* GaNiZr [P-62m]: GGA-PBEsol volume 15.3 A^3/atom
* Ag2Cr2S6Sn [C2/m], C2/m ordered phase, 33% dissimilar pairs: GGA-PBEsol magnetic moment per atom 0.52 μB per atom
* CdMgSi4Y6 [P4/mmm]: DFT-LDA calculated VBM–CBM gap 0.00 eV
* CuInPdTi [F-43m]: RPA@r2SCAN enthalpy of formation -0.43 eV per atom